Within LAK, Zn2Hg2STe3 (space group P3m1) (remark: doubtful: it includes the strain energy of another functional's geometry) is found to have an E_f of -0.3 eV per atom.